DFT results

formula	space group	case	method	remark	ω_max(Γ) [cm^-1]
Cd2HgZn3S6	P3m1, no. 156	biaxially strained by +1% in the (10-10) plane	DFT (r2SCAN)	without LO-TO splitting	334
Sc2Ge2Se7	C2/m, no. 12	-	DFT-PBEsol	without LO-TO splitting	261
Sc4Mo2AsTe	Cmmm, no. 65	-	DFT-PBEsol	without LO-TO splitting	272
Al3PSb2	P3m1	-	DFT-PBEsol	without LO-TO splitting	419